Calculated properties

Y2NiZn7 (space group P-4m2), neutral Ni-on-Zn antisite (site 1 of 5), 30-atom cell by HSE06 => density of states within about 0.4 eV of the Fermi level 0.474 states/eV per atom
Ca<sub>2</sub>ScPd<sub>3</sub>As<sub>4</sub> (space group P-4m2, tetragonal), lutetium substituting for scandium (LuSc), on 1 of 4 sublattice sites by optB86b-vdW => density of states within about 0.4 eV of the Fermi level 0.383 states/eV per atom
RbCoO<sub>6</sub>I (space group P312, trigonal), neutral hydrogen in an interstitial position (H<sub>i</sub>), simulation box of 27 atoms by GGA-PBEsol => density of states within about 0.4 eV of the Fermi level 0.388 states/eV per atom, spin polarisation near the Fermi level -61.12 %, net spin moment of the cell 2 μB, largest spin moment on one atom 0.531 μB
BaScO<sub>3</sub> (space group Pm-3m, cubic) by GGA-PBEsol => density of states within about 0.4 eV of the Fermi level 0.991 states/eV per atom